an adlayer of SiF on Mo(110) (1.12 nm² cell) was studied in RPBE//rev-vdW-DF2 (remark: lies above a mixture of thinner and denser layers in rev-vdW-DF2), where its adlayer formation energy per adsorbate at 5.3 nm⁻², from HF(g), SiH4(g) and H2(g) equals -2.15 eV.

an adlayer of atomic H on Si-terminated tetragonal MoSi2(112) (1.24 nm² cell) was studied in optB88-vdW//rev-vdW-DF2 (remark: not checked against measurements; the surface itself rearranges; at best metastable in rev-vdW-DF2; may be far too high, as forms that rebuild the surface were set aside), where its adsorbate formation energy averaged over the layer, 23.4 nm⁻², with the chemical potential set by H2(g) equals 0.00 eV.

Within optB88-vdW//rev-vdW-DF2, a MeC(NMe)2 adsorbate layer on Ru(0001) (1.59 nm² cell, Me-amd: N,N'-dimethylacetamidinate) (remark: not checked against measurements; a forced packing, past saturation) is found to have an adlayer formation energy per adsorbate at 4.4 nm⁻², from CH4(g), NH3(g) and H2(g) of 3.49 eV.

the CHC/C54-TiSi2(131) adlayer (Si/Ti-terminated substrate, axes a < b < c) (simulation cell of 1.11 nm² in the surface plane) was studied in rev-vdW-DF2 (remark: not checked against measurements), where its ΔEf per adsorbate at 0.9 nm^-2 vs. CH4(g) and H2(g), mean equals 2.43 eV, its ΔEf per adsorbate at 1.8 nm^-2 vs. CH4(g) and H2(g), mean equals 2.43 eV, its ΔEf per adsorbate at 2.7 nm^-2 vs. CH4(g) and H2(g), mean equals 2.50 eV, its ΔEf per adsorbate at 4.5 nm^-2 vs. CH4(g) and H2(g), mean equals 2.70 eV and its ΔEf per adsorbate at 5.4 nm^-2 vs. CH4(g) and H2(g), mean equals 2.80 eV.